DFT results

RPBE on rescaled r²SCAN geometries gives cleavage on the (010) plane of Cu3Sn (space group Pmmn) (D0a structure, axes b < c < a, cut between atomic planes 2.14 Å apart, with Cu and Sn outermost on both sides) (remark: not checked against measurements) a relaxed work of separation (both faces together, in the 1×1 cell) of 1.481 J/m², a rigid work of separation (both faces together, unrelaxed) of 1.602 J/m² and a peak traction (in rigid separation, estimated at r2SCAN's peak opening) of 13.2 GPa.
RPBE on rescaled r²SCAN geometries gives cleavage along a (111) plane doped with Ni at Al sites in cubic Al (space group #225) (Γ_Ni = 3.63 nm⁻² (1 per 4 primitive 2D cells), cell charge q = 0, cleaved between atomic planes spaced by 2.30 Å) (remark: not checked against measurements) a relaxed work of separation (both faces together) of 1.59 J/m².
DFT (r2SCAN) predicts that cleavage on the (100) plane of CdTe (space group F-43m) (with a stepped cut in a cell of 6.55 × 6.55 Å) (remark: not checked against measurements; the clean faces are a reconstruction, which may need heat to form; may depend on the slab's thickness) has a relaxed work of separation (both faces together, for the lowest structure found in r2SCAN) of 0.707 J/m².
r²SCAN+rVV10 on r²SCAN geometries gives cleavage on the (001) plane of TiGe2 (space group Fddd) (C54 structure, axes b < a < c, cut between atomic planes 2.19 Å apart, with Ti and Ge outermost on both sides, reconstructed in a cell of 5.04 × 8.63 Å) (remark: not checked against measurements; the slab may have begun to change phase, so it may depend on the thickness) a relaxed work of separation (both faces together, for the lowest structure found in r2SCAN) of 3.60 J/m².
DFT (r2SCAN) gives cleavage through a sheet of Ag on Mo sites in the (100) plane of Mo (space group Im-3m) (2.52 Ag per nm² or 1 per 4 primitive cells of the plane, neutral cell, cut between atomic planes 1.58 Å apart) (remark: not checked against measurements; r2SCAN probably overstates the clean faces' magnetism) a relaxed work of separation (both faces together) of 5.67 J/m².
r²SCAN+rVV10 on r²SCAN geometries predicts that cleavage through a sheet of Pt on Rh sites in the (111) plane of Rh (space group Fm-3m) (4.0 Pt per nm² or 1 per 4 primitive cells of the plane, neutral cell, cut between atomic planes 2.19 Å apart) (remark: not checked against measurements; r2SCAN probably overstates the clean faces' magnetism) has a relaxed work of separation (both faces together) of 5.08 J/m².
PBEsol on rescaled r²SCAN geometries predicts that cleavage along the (110) plane of cubic Ir (space group #225) (stepped cut, 2.72 × 7.69 Å cell) (remark: not checked against measurements; may be of another magnetic state) has a relaxed work of separation (both faces together, for the lowest structure found in r2SCAN) of 6.60 J/m².
r²SCAN+rVV10 on r²SCAN geometries gives cleavage on the (111) plane of PbTe (space group Fm-3m) (cut between atomic planes 1.89 Å apart, with Te outermost on one side and Pb on the other) (remark: not checked against measurements; may depend on the slab's thickness) a relaxed work of separation (both faces together, in the 1×1 cell) of 1.715 J/m² and a rigid work of separation (both faces together, unrelaxed) of 2.37 J/m².